First-principles data

crystal	space group	theory	theoretical VBM–CBM gap [eV]
C12H12ClNO3	P-1	HSE06	3.51
Pd5Pt7	C2/m	HSE06	0.00
Na5TaO5	C2/c	HSE06	4.12
Ba8Pd2Cu	C2/m	r2SCAN+rVV10	0.00